Calculated properties

crystal & space group & case & method & surface energy σ [J/m^2] \\
\hline
ordered Mg$_{0.2}$Zn$_{0.8}$S & P3m1, No. 156 & (11-21) surface & r2SCAN & 0.58 \\